DFT results

KNN (#146) | LAK (remark: doubtful: it includes the strain energy of another functional's geometry) | excess enthalpy over a mechanical mixture of R3c NaNbO₃ and R3c KNbO₃: 19.55 meV per atom